r2SCANh predicts that Cr3O4 in I41/amd has a calculated bandgap of 2.1 eV. r²SCAN predicts that Mg₂SnF₆ in P-31m, #162 has a calculated bandgap of 4.7 eV.